Compound	Symmetry	System	Functional	Remark	Result
non-crystalline In-Zn oxide of metal composition In:Zn = 2:1	-	In atom (bonded to 6 O at 2.10 to 2.22 Å), pristine, quenched model 1	r²SCAN	such values missed their lab check, which had only other elements; a learned potential made the glass	nuclear quadrupole interaction constant C_Q(¹¹⁵In) -107 MHz; asymmetry parameter of the nuclear quadrupole interaction 0.33
gas-phase dissociation NEtMe → NEt + CH3	-	parent molecule: ethylmethylaminyl radical	r2SCAN-D4//ωB97X-D3(BJ)	not checked against measurements	0 K bond dissociation energy 2.93 eV
clean p(2×2)-reconstructed Si(100) surface with asymmetric (buckled) dimers after uptake of 10.2 F atoms/nm²	-	reaction F(g) → F(surface), A = 1.18 nm² per surface cell	HSE06//r2SCAN+rVV10	r2SCAN+rVV10 missed its lab check on metals; a rebuilt layer, which a real surface needn't reach	mean reaction energy between zero coverage and this coverage -5.31 eV
α-cristobalite SiO2(101) with 4.9 single silanols per nm²	-	surface O atom (bonded to H and Si, and to Hf of the adsorbate; level with the adsorbate-free surface's top heavy atom) beside the adsorbed product of the step O-Hf(NEtMe)3* + H2O2 → O-Hf(NEtMe)2(OOH)* + HNEtMe (earlier: Hf(NEtMe)4 binds at O-H and loses NEtMe as HNEtMe), coverage 0.61 per nm²	HSE06 ΔSCF on r2SCAN+rVV10 geometries	its lab check passed, but had no case like this; the product may have lower forms	O 1s core-level binding energy (CLBE, from the surface's pre-adsorption vacuum level, aligned to one measured peak) 539.12 eV; O 1s core-level shift with respect to the substrate line 1.17 eV
GaAs (space group F-43m) doped with 6.9×10²⁰ cm⁻³ Zn occupying 3.12% of the Ga sublattice	-	periodically repeated neutral dopants, lattice constants fixed at the undoped r2SCAN values, no SOC	HSE06 on r2SCAN geometries	not checked against measurements	doped-to-undoped band velocity ratio at the Fermi surface, corrected for supercell band folding 1; Bloch character of the unfolded band at the Fermi energy 96 %; Zn contribution to the band at the Fermi level 1.9 %; fraction of the band on the replaced host atom prior to doping, at the Fermi surface 0.9 %
the reaction cyclo[C(CHC)CHCHCHCH]* → CHCHCHC(CH)CHC* on Ru(0001) precovered with 3.9 O per nm²	-	1.02 nm² cell	RPBE//rev-vdW-DF2	the layer rearranges into a higher form than its reference, and a lower one may exist	activation energy from the adsorbed reactant 1.18 eV; reverse activation barrier from the adsorbed product 0.47 eV
atomic H adsorbed on W(110), with half a layer of O in threefold hollows (2×1)	-	surface coverage 0.88 /nm²	RPBE	-	shortest bond from adsorbate H to surface W 1.87 Å
reaction [B(OH)3–F]⁻(aq) + H2O (B–F bond scission)	-	3 further explicit waters, in pure water, dissociative path	LC-ωPBE-D3(BJ)/SMD//B3LYP-D4	this method missed its lab check	reactant-complex free energy at 25 °C, referenced to the free reactants 12.4 kJ mol⁻¹; Gibbs energy of the first transition state relative to the separated reactants (B-F breaks, 25 °C) 42.3 kJ/mol; free energy of the bond-cleaved intermediate (no replacement group bound) with respect to the isolated reactants at 25 °C 8.5 kJ mol⁻¹; Gibbs energy at 25 °C of the second transition state, where the boron–oxygen bond forms, referenced to infinitely separated reactants 45.9 kJ mol⁻¹; G_rel of the product complex (25 °C, reference: infinitely separated reactants) 34.9 kJ mol⁻¹
OH-terminated amorphous Al2O3 (7.2 OH nm⁻²)	-	reaction SiPh(OMe)3 → SiPh(OMe)2* + OMe* (SiPh(OMe)3 = trimethoxy(phenyl)silane), in-plane cell area 2.22 nm², pressure of the gas 10 Pa	transition-state theory on rev-vdW-DF2//r2SCAN+rVV10	this method missed its lab check on sticking probabilities; a product has no bond to the surface, and might desorb; one patch of a glass that a learned potential made; the product can fall back, so it assumes a further step that takes 1 s; the slab has a lower form; with estimated vibrations	log10 of the site-normalised net rate (s⁻¹) at 150 °C, parallel reactions not considered -5.5; log10 of the site-normalised net rate (s⁻¹) at 250 °C, parallel reactions not considered -7.6; log10 of the site-normalised net rate (s⁻¹) at 350 °C, parallel reactions not considered -9.1; log10 of the site-normalised net rate (s⁻¹) at 450 °C, parallel reactions not considered -10.1
the gas-phase reaction Zr(NMe2)4(PH3) → Zr(NMe2)4 + PH3	-	-	PBE0-D3(BJ)	-	R(Zr-P_LG) in the reactant, LG = leaving group 3.021 Å; Wiberg-Mayer bond order to the leaving group (total) 0.21; relaxed force constant of the bond that breaks 20 N/m; net charge on the dissociating ligand in the undissociated reactant from Bader analysis 0.01 e; electronic bond dissociation energy without fragment relaxation 43 kJ mol⁻¹
molybdenum (Mo)	Im-3m	H_i	PBEsol + defect scattering theory	-	specific residual resistivity (dilute limit) 0.601 μΩ cm per at.%
Al	Fm-3m	interstitial He at the intrinsic stacking fault on (111), relative to its lowest site in the bulk	PBEsol on rescaled r2SCAN geometries (VASP)	not checked against measurements	site energy at 1.3 Å from the fault center with 3 Al neighbors -0.233 eV
an extra Rb atom in hydrogenated amorphous silicon nitride (SiN:H) with 20% H	-	charge +1, mean over cells	PBEsol on r2SCAN geometries	not checked against measurements; the glass is a bond-switching model; the guest binds to a flaw of the glass in some cells; a lower path may be missing	E_m (10 Å, from lowest-energy site) 2.42 eV
germanium (Ge)	-	arsenic diffusing interstitially, path: the lowest for long-range travel, charge 0	r²SCAN	a rival form or path lies close; this method missed its lab check	migration volume (positive if pressure raises the barrier) 1.5 Å3; biaxial strain sensitivity of the activation energy for migration, (001) plane, tension positive, signed minimum over orientations -79 meV/%; rate of change of the diffusion barrier with equibiaxial tensile strain in the (001) plane, highest value over orientations 133 meV/%; (∂E_m/∂ε)_min over orientations, uniaxial stress along [110], tension positive -46 meV/%; highest change in migration barrier per unit tensile strain over all orientations, uniaxial stress along [110] 85 meV/%
bare, unpassivated (10-10) AlN	-	Zr atom (bonded to 4 Cl, and to 2 N of the surface) of intact adsorbed ZrCl4, at a coverage of 1.08/nm²	r2SCAN on r2SCAN+rVV10 geometries	less sure, as electrons probably drifted into a level that the hole pulls down	Bader atomic charge q(Zr) in the core-hole final state, hole charge counted 2.20 e; adsorbate's uptake of Bader electrons in response to core ionisation (overstates the charge transfer) 0.71
amorphous Si3N4 with 4.3 NH2 and 4.3 NH per nm²	-	Mo(CO)6 adsorbed on a full inhibitor layer of butyltrihydroxysilane (bound by Si(nBu)(OH)3 + NH2* → SiC4H11O3* + NH3; 3.4 per nm²), 1.16 nm² cell	transition-state theory on HSE06-D3(BJ)//r2SCAN+rVV10	not checked against measurements; one patch of a glass that a learned potential made; the slab has a lower form; with estimated vibrations	Arrhenius activation energy E_a,des for desorption of the intact molecule, T = 250 °C 0.42 eV; log10 of the first-order rate constant for molecular desorption in s⁻¹ at 150 °C 11.4; log10 of the first-order rate constant for molecular desorption in s⁻¹ at 250 °C 12.4; log10 of the first-order rate constant for molecular desorption in s⁻¹ at 350 °C 13.0